DFT results

compound  symmetry  case  functional  remark  result  experiment
Hf3Ge2  P4/mbm  (100) surface  DFT (PBEsol)  -  specific surface energy 2.1 J/m2  -
Pt2Bi3Sb  P21  (010) surface plane  r2SCAN+rVV10  -  specific surface energy 0.9 J/m2  -
Rb2TiTe2Se  P-1  -  r2SCAN+rVV10  -  density 3.93 g/cm^3; decomposition energy (negative if stable) 25 meV per atom; energy of cohesion 3.59 eV atom⁻¹  -
Zr2Sb2H  P-4m2  (001) surface plane  r2SCAN+rVV10  -  specific surface energy 0.5 J/m2  -
stannite Ag2CdSnS4  -  -  HSE06 hybrid DFT  -  calculated direct band gap 1.30 eV; calculated Eg (with SOC) 1.29 eV  -
MnGe2Se4  C2/m  -  r2SCAN+rVV10  -  exfoliation energy 15.9 meV/Å^2  -
Ba3ZnO4  R-3c  (01-15) surface plane  r2SCAN meta-GGA  perhaps lowered by a distortion  specific surface energy 0.7 J/m2  -
Hf4Co2In3Ga2  P2/m  -  r2SCAN meta-GGA  -  bulk modulus 110 GPa  -
garnet Li3Nd3Te2O12  -  (211) surface plane  DFT (PBEsol)  -  specific surface energy 1.3 J/m2  -
rhombohedral Bi2Se3  -  neutral vacancy on the selenium sublattice (V_Se)  r2SCAN+rVV10  -  M_tot(with vacancy) − M_tot(pristine) 0.00 μ_B  -
HfTa2C2  Immm  (103) surface plane  DFT (PBEsol)  -  specific surface energy 2.4 J/m2  -
PdAs2O6  P-31m  nitrogen interstitial defect (N_i)  r2SCAN meta-GGA  with the framework broken  N binding energy (one added atom) -4.45 eV  -
Zn7PdIn16O32  P-43m  -  r2SCANh  -  calculated band-gap energy 1.8 eV  -
La3AlTe6  Cmc21  -  r2SCAN meta-GGA  -  mean atomic volume 37 A^3/atom  -
spinel MgRh2O4  -  -  an optimally tuned hybrid with spin-orbit coupling  -  calculated band-gap energy 3.0 eV  -
B19 VPt  -  -  r2SCAN meta-GGA  -  density 14.25 g/cm^3; decomposition energy (negative if stable) -113 meV per atom; energy of cohesion 5.85 eV atom⁻¹; density of states at the Fermi energy 0.48 per eV per atom  -
Sc3Mg4Al  Immm  (010) surface plane  r2SCAN meta-GGA  -  specific surface energy 1.0 J/m2  -
CaFeF5  P21/c  (10-2) surface plane  r2SCAN+U  -  specific surface energy 0.5 J/m2  -
NaAu2Si  Pnma  -  r2SCAN meta-GGA  -  density 9.88 g/cm^3; decomposition energy (negative if stable) 16 meV per atom; energy of cohesion 3.42 eV atom⁻¹; density of states at the Fermi energy 0.23 per eV per atom  -
SnMoO4  I41md  -  r2SCAN meta-GGA  -  density 6.54 g/cm^3; decomposition energy (negative if stable) 70 meV per atom; energy of cohesion 5.27 eV atom⁻¹; density of states at the Fermi energy 0.12 per eV per atom  -
BiInS2  P-1  neutral vacancy on the indium sublattice (V_In), In-rich conditions  r2SCAN meta-GGA  -  formation energy E_f 1.4 eV  -
η-AuSn4  Ccce  -  r2SCAN meta-GGA  -  ΔE for the lowest-energy site swap of two unlike atoms 0.82 eV  -
Sr2Cu6P5  I4/mmm  -  DFT (PBEsol)  -  elastic shear modulus 58 GPa; Young's modulus 146 GPa  -
WPt2  Immm  (110) surface plane, slab: large  r2SCAN meta-GGA  -  H adsorption energy (r2SCAN) -0.54 eV  -
Sc2NiGa8  P4/mmm  (112) surface plane, non-spin-polarized  r2SCAN meta-GGA  -  specific surface energy 1.1 J/m2  -
Sr3Ru2O7  I4/mmm  -  r2SCAN meta-GGA  -  ΔEf -2.2 eV atom⁻¹  -
ordered BaHf0.75Ti0.25O3  Im-3m  -  r2SCAN+rVV10  -  bulk modulus 178 GPa  -
Hf2CoP  P21/m  (012) surface plane, non-spin-polarized  r2SCAN meta-GGA  -  specific surface energy 1.8 J/m2  -
Ca12Fe8Zr7SnSi4O48  P-1  -  r2SCAN+U  -  density 4.24 g/cm^3; decomposition energy (negative if stable) -2 meV per atom  -
Al3BC3  P63cm  -  r2SCAN meta-GGA  -  elastic shear modulus 67 GPa; Young's modulus 176 GPa  Al3BC3 (phase not stated): shear modulus 64 GPa (ceramic), Young's modulus 163 GPa (ceramic)
Cu7Ag  Fm-3m  interstitial C  r2SCAN meta-GGA  sensitive to the k-mesh  C binding energy (one added atom) -2.26 eV  -
LaCdPO  P4/nmm  -  the study of doping limits (r2SCAN, against HSE06's band edges)  -  p-type doping limit relative to the valence band maximum -0.05 eV; n-type doping limit below the CBM 1.25 eV  -